monoclinic HfO<sub>2</sub>(001) after amination, with bridge-bonded NH<sub>2</sub> at 3.8 nm⁻² and bridge-bonded OH at 3.8 nm⁻², surface Hf atom (bonded to 5 O, and to O of the adsorbate; 1.4 Å below the adsorbate-free surface's top heavy atom) beside reacted W(CO)6 (turned into C6H2NO6W (with NH2 from the slab, on Hf)), surface concentration Γ = 0.95 nm⁻²
functional: HSE06 ΔSCF on r2SCAN+rVV10 geometries
remark: its lab check passed, but had no case like this; the surface is metastable, as it has a lower form; other products may be lower; less sure for a transition metal in a compound
hafnium 4f7/2 core-electron binding energy shift (ΔCEBE) from the same level in the substrate: -0.04 eV